- YAgOTe (R3̄m): r²SCAN lowest optical phonon at the zone centre (negative if imaginary) 72.19 cm⁻¹
- MoSeTe (P3̄m1): rev-vdW-DF2 lowest optical phonon at the zone centre (negative if imaginary) 19.39 cm⁻¹
- tetragonal Pt₂Si: AM05 lowest optical phonon at the zone centre (negative if imaginary) 139.0 cm⁻¹
- Ta5Mo3 (Cmmm): GGA-PBEsol lowest optical phonon at the zone centre (negative if imaginary) 96.43 cm⁻¹, electron-phonon coupling constant λ 0.477, electrons' mean free path at 300 K 7.604 nm